O vacancy in the near-interface region of SiO2 on polar-face 4H-SiC, 5.6 Å into the amorphous SiO2 from interface 2, the C face, (000-1), of 4H-SiC against SiO2, total charge 0, reaction: Si-Si + H2 → Si-H + H-Si by HSE06 + transition-state theory with a kT/h prefactor (remark: one path at one site in one model; not checked against measurements) => log10 of the ZPE-corrected forward rate constant in s⁻¹ at 125 °C -19.4, log10 of the ZPE-corrected forward rate constant in s⁻¹ at 400 °C -5.9, log10 of the backward rate constant in s⁻¹, including ZPE correction, at 125 °C -23.2, log10 of the backward rate constant in s⁻¹, including ZPE correction, at 400 °C -8.2